Calculated properties

VW6Cr (space group Cmmm); r2SCAN meta-GGA; nearest neighbours (V–W): 2.69 Å; nearest neighbours (W–Cr): 2.69 Å; nearest neighbours (W–W): 2.69 Å
Mg2IrAg (space group Fm-3m); r2SCAN meta-GGA; nearest neighbours (Mg–Ag): 2.75 Å; nearest neighbours (Mg–Ir): 2.75 Å
K4BaF6 (space group R-3c); r2SCAN meta-GGA; nearest neighbours (Ba–F): 2.52 Å; nearest neighbours (K–F): 2.58 Å
Fe3RuPt12 (space group P4/mmm); r2SCAN meta-GGA; nearest neighbours (Fe–Pt): 2.74 Å; nearest neighbours (Pt–Pt): 2.74 Å; nearest neighbours (Ru–Pt): 2.76 Å
Fe2NiCu (space group P4mm); r2SCAN meta-GGA; nearest neighbours (Cu–Cu): 2.49 Å; nearest neighbours (Fe–Fe): 2.49 Å; nearest neighbours (Ni–Ni): 2.49 Å
Tl3La2YS6 (space group C2/m); r2SCAN+rVV10; nearest neighbours (Y–S): 2.76 Å; nearest neighbours (La–S): 2.88 Å; nearest neighbours (Tl–S): 3.20 Å
CsK2RhO4 (space group I-42m); r2SCAN meta-GGA; nearest neighbours (Rh–O): 1.84 Å; nearest neighbours (K–O): 2.62 Å; nearest neighbours (Cs–O): 3.23 Å
LaPd8Ga4 (space group I4/mmm); r2SCAN meta-GGA; nearest neighbours (Pd–Ga): 2.59 Å; nearest neighbours (La–Pd): 2.99 Å
Be3(AsO4)2·2H2O (space group C2/c); r2SCAN meta-GGA; nearest neighbours (H–O): 0.97 Å; nearest neighbours (Be–O): 1.59 Å; nearest neighbours (As–O): 1.67 Å
C7H6N4NiS2 (space group P21/c); r2SCAN+rVV10; nearest neighbours (C–H): 1.08 Å; nearest neighbours (C–N): 1.17 Å; nearest neighbours (C–S): 1.63 Å; nearest neighbours (Ni–N): 1.95 Å
Zr2Mo3Mn (space group R-3m); r2SCAN meta-GGA; nearest neighbours (Mo–Mo): 2.63 Å; nearest neighbours (Mo–Mn): 2.69 Å; nearest neighbours (Zr–Mn): 3.09 Å
C5H8BF3N2 (space group P21/m); r2SCAN+rVV10; nearest neighbours (C–H): 1.08 Å; nearest neighbours (C–N): 1.35 Å; nearest neighbours (B–F): 1.40 Å
AuCrO4 (space group P21/m); r2SCAN+U; nearest neighbours (Cr–O): 1.59 Å; nearest neighbours (Au–O): 2.04 Å
NiPtSi (space group Pnma); r2SCAN meta-GGA; nearest neighbours (Ni–Si): 2.29 Å; nearest neighbours (Pt–Si): 2.36 Å
DyPdSb (space group P63mc); r2SCAN meta-GGA; nearest neighbours (Pd–Sb): 2.76 Å; nearest neighbours (Dy–Pd): 2.90 Å
BaFeRhAs2 (space group I-4m2); r2SCAN meta-GGA; nearest neighbours (Fe–As): 2.43 Å; nearest neighbours (Rh–As): 2.43 Å; nearest neighbours (Ba–As): 3.46 Å
Y6Cu5Zn (space group Cmmm); r2SCAN meta-GGA; nearest neighbours (Y–Cu): 2.98 Å; nearest neighbours (Y–Zn): 3.03 Å
Sn5Te4S (space group R3m); r2SCAN+rVV10; nearest neighbours (Sn–S): 2.88 Å; nearest neighbours (Sn–Te): 3.10 Å
Mg3Ag2Zn2P4 (space group P-3m1); r2SCAN meta-GGA; nearest neighbours (Ag–P): 2.40 Å; nearest neighbours (Zn–P): 2.48 Å; nearest neighbours (Mg–Ag): 2.84 Å; nearest neighbours (Mg–P): 2.86 Å
ZnInGa4 (space group C2/m); r2SCAN meta-GGA; nearest neighbours (Zn–Zn): 2.53 Å; nearest neighbours (Zn–Ga): 2.57 Å; nearest neighbours (Ga–Ga): 2.62 Å; nearest neighbours (In–Ga): 2.90 Å
CaPd3Sn2 (space group C2/m); r2SCAN meta-GGA; nearest neighbours (Pd–Sn): 2.61 Å; nearest neighbours (Ca–Pd): 3.15 Å; nearest neighbours (Ca–Sn): 3.26 Å
Cs4FeO4 (space group P21/c); r2SCAN+U; nearest neighbours (Fe–O): 1.79 Å; nearest neighbours (Cs–O): 2.88 Å
Zr3Pd2Ga4 (space group C2/m); r2SCAN meta-GGA; nearest neighbours (Pd–Ga): 2.54 Å; nearest neighbours (Zr–Ga): 2.85 Å
YIr2B2 (space group Fddd); r2SCAN meta-GGA; nearest neighbours (Ir–B): 2.07 Å; nearest neighbours (Y–B): 2.97 Å